Simulation summary

Calculations on an interstitial oxygen atom at an extrinsic-type stacking fault lying in the (111) plane of germanium in Fd-3m, No. 227 (charge q = 0, vs. its ground-state bulk site) with PBEsol on rescaled r2SCAN geometries (VASP) (remark: not checked against measurements) yield an E_seg (2.1 Å from the fault midplane, coordinated by 2 Ge) of -0.060 eV and an E_seg (3.3 Å from the fault midplane, coordinated by 2 Ge) of -0.078 eV.

With HSE06 on r2SCAN geometries (VASP), we obtain for Ge_In at the (111) intrinsic stacking fault in indium monoarsenide in F-43m, No. 216 (q = +1, with respect to the same defect in the bulk on the polar fault's low-energy side) (remark: not checked against measurements; uncertain by about 0.005 eV from the potential step across the fault) a site energy ΔE in a hexagonal (h) stacking environment, 0.4 Å from the centre of the planar defect towards the cation-terminated face of 0.027 eV, a site energy E_site in hexagonal (ABA) stacking at a distance of 3.1 Å from the central plane of the fault in the anion-face direction of 0.047 eV and a site energy at 4.0 Å from the fault center toward the cation face (cubic stacking) of -0.001 eV.

Calculations on Al-site vacancy at the (111)-plane antiphase boundary of scandium trialuminide in Pm-3m, No. 221 (shift vector (1/2)[1-10], taking its bulk site as zero) with r2SCAN (VASP) (remark: not checked against measurements) yield a site energy at 1.1 Å from the fault center with 8 Al and 4 Sc neighbors of 0.277 eV, a site energy at 1.1 Å from the fault center with 9 Al and 3 Sc neighbors of -0.313 eV, a site energy at 3.5 Å from the fault center with 4 Sc and 8 Al neighbors of 0.161 eV and a site energy at 10.6 Å from the fault center with 4 Sc and 8 Al neighbors of 0.002 eV.

With r2SCAN (VASP), we obtain for P_As at the (111) CTB in boron monoarsenide in F-43m, No. 216 (rotation twin, charge state 0, relative to the same site in the bulk) (remark: not checked against measurements) a site energy ΔE in a hexagonal (h) stacking environment, 1.1 Å from the centre of the planar defect towards the cation-terminated face of 0.038 eV, an E_site (cubic stacking, 1.7 Å from the fault midplane toward the anion face) of 0.001 eV, a site energy at 3.8 Å from the fault center toward the cation face (cubic stacking) of -0.002 eV, an E_site (cubic stacking, 4.5 Å from the fault midplane toward the anion face) of 0.000 eV and a site energy at 6.6 Å from the fault center toward the cation face (cubic stacking) of 0.000 eV.

With r2SCAN (VASP), we obtain for Pb on Si's site at the extrinsic stacking fault on (111) in Si in Fd-3m (charge 0, relative to its site in the bulk) (remark: not checked against measurements) an E_seg (cubic stacking, 1.2 Å from the fault midplane) of -0.007 eV, a site energy at 2.0 Å from the fault center (hexagonal stacking) of -0.074 eV, a site energy at 4.3 Å from the fault center (hexagonal stacking) of -0.076 eV, an E_seg (cubic stacking, 5.1 Å from the fault midplane) of -0.016 eV and an E_seg (cubic stacking, 13.8 Å from the fault midplane) of -0.001 eV.

With RPBE on rescaled r2SCAN geometries (VASP), we obtain for In_Ru at the (111) intrinsic stacking fault in elemental ruthenium in Fm-3m, No. 225 (with respect to the same site in the bulk) (remark: not checked against measurements; the reference site may not be converged) a site energy at 1.1 Å from the fault center (hexagonal stacking) of 0.731 eV, an E_seg (cubic stacking, 3.2 Å from the fault midplane) of 0.182 eV and an E_seg (cubic stacking, 5.4 Å from the fault midplane) of -0.085 eV.

With PBEsol on rescaled r2SCAN geometries (VASP), we obtain for Zr_Ag at the (111) intrinsic stacking fault in metallic silver in Fm-3m, No. 225 (with respect to the same site in the bulk) (remark: not checked against measurements) a site energy at 1.2 Å from the fault center (hexagonal stacking) of 0.031 eV and an E_seg (cubic stacking, 3.6 Å from the fault midplane) of 0.004 eV.

With r2SCAN (VASP), we obtain for Si_C at the (111) intrinsic stacking fault in carbon in Fd-3m, No. 227 (net charge 0, measured from its energy on the bulk site) (remark: not checked against measurements) a site energy at 0.3 Å from the fault center (hexagonal stacking) of -0.397 eV, a site energy at 1.8 Å from the fault center (hexagonal stacking) of -0.185 eV, an E_seg (cubic stacking, 2.3 Å from the fault midplane) of -0.195 eV, an E_seg (cubic stacking, 3.9 Å from the fault midplane) of 0.026 eV and an E_seg (cubic stacking, 10.1 Å from the fault midplane) of 0.000 eV.

Calculations on substitutional S on the C site at the (4,1) stacking fault on the (0001) plane in carborundum in P63mc, No. 186 (polytype 4H, Zhdanov indices listed towards the silicon face, defect charge 0, with respect to its h site in the unfaulted crystal) with PBEsol on rescaled r2SCAN geometries (VASP) (remark: not checked against measurements; the charge may not stay on the guest; a lower structure may be missing) yield an E_site (cubic stacking, 0.3 Å from the fault midplane toward the anion face) of -0.890 eV, a site energy at 2.2 Å from the fault center toward the cation face (cubic stacking) of -0.535 eV and an E_site (cubic stacking, 2.8 Å from the fault midplane toward the anion face) of -0.899 eV.

With HSE06 on r2SCAN geometries (VASP), we obtain for Ca_In at the (111) intrinsic stacking fault in indium monophosphide in F-43m, No. 216 (q = -1, with respect to the same defect in the bulk on the polar fault's low-energy side) (remark: not checked against measurements; uncertain by about 0.005 eV from the potential step across the fault) a site energy ΔE in a hexagonal (h) stacking environment, 0.4 Å from the centre of the planar defect towards the cation-terminated face of -0.059 eV and a site energy E_site in hexagonal (ABA) stacking at a distance of 3.0 Å from the central plane of the fault in the anion-face direction of -0.036 eV.

With HSE06 on r2SCAN geometries (VASP), we obtain for Ga on In's site at the intrinsic stacking fault on (111) in InSb in F-43m (charge 0, relative to its site in the bulk) (remark: not checked against measurements) a site energy ΔE in a hexagonal (h) stacking environment, 0.5 Å from the centre of the planar defect towards the cation-terminated face of 0.018 eV, a site energy E_site in hexagonal (ABA) stacking at a distance of 3.3 Å from the central plane of the fault in the anion-face direction of 0.017 eV and a site energy at 4.3 Å from the fault center toward the cation face (cubic stacking) of 0.006 eV.

Calculations on the Cu interstitial at a (110) APB in gallium monophosphide in F-43m, No. 216 (after an in-plane translation from the ideal structure, charge state +1, relative to its most stable bulk site) with PBEsol on rescaled r2SCAN geometries (VASP) (remark: not checked against measurements) yield a site energy at 1.6 Å from the fault center with 3 P and 2 Ga neighbors of 0.029 eV and an E_seg (4.9 Å from the fault midplane, coordinated by 4 P) of -0.023 eV.

Calculations on Zr_Au at the (111) intrinsic stacking fault in gold in Fm-3m, No. 225 (with respect to the same site in the bulk) with RPBE on rescaled r2SCAN geometries (VASP) (remark: not checked against measurements) yield a site energy at 1.2 Å from the fault center (hexagonal stacking) of 0.034 eV and an E_seg (cubic stacking, 3.6 Å from the fault midplane) of 0.002 eV.

Calculations on Bi_As at the (110) APB in gallium monoarsenide in F-43m, No. 216 (slid along the fault plane from the ideal geometry, net charge 0, vs. the equivalent bulk site) with HSE06 on r2SCAN geometries (VASP) (remark: not checked against measurements; the reference site may not be converged) yield a site energy at 1.1 Å from the fault center with 1 As and 3 Ga neighbors of -0.272 eV and an E_seg (3.0 Å from the fault midplane, coordinated by 4 Ga) of 0.051 eV.

Calculations on a foreign Co atom on the (110) crystal face of molybdenum in Im-3m, No. 229 (referenced to substitutional Co on a mid-terrace Mo site in the topmost layer, unreconstructed stepped (5 4 -1) with 11.5 Å terraces and step edges parallel to [1-11], one Co every 8.1 Å along the step direction) with r2SCAN+rVV10 on rescaled PBEsol geometries (remark: not checked against measurements; a single point with large forces left, so relaxing it would change the energy; relaxed with another moment than this method's) yield a site energy E_site of an impurity substituting for a host Mo atom in the step-edge row of -0.26 eV, a site energy for substitution of a top-layer Mo atom at the foot of the step of 0.37 eV, an energy of the adatom site at the step, with the extra Mo atom at its bulk chemical potential of 0.06 eV and a terrace adatom site energy E_site (bulk reference for the extra host Mo atom) of 0.56 eV.

Calculations on Ga_Al at the (111) CTB in aluminium in Fm-3m, No. 225 (with respect to the same site in the bulk) with r2SCAN (VASP) (remark: not checked against measurements) yield a site energy at 0.0 Å from the fault center (hexagonal stacking) of -0.036 eV, an E_seg (cubic stacking, 2.3 Å from the fault midplane) of 0.004 eV, an E_seg (cubic stacking, 4.6 Å from the fault midplane) of -0.007 eV and an E_seg (cubic stacking, 6.9 Å from the fault midplane) of -0.006 eV.